vanadium monoboride (space group Pnma, #62), treated as non-magnetic
functional: r2SCAN
formation energy per atom: -0.9 eV atom⁻¹
experiment: VB (Cmcm): formation enthalpy = -138.49 kJ/mol (298 K)

CaIn2Se4 (space group Fd-3m, #227)
functional: r2SCAN+rVV10
formation energy per atom: -1.1 eV atom⁻¹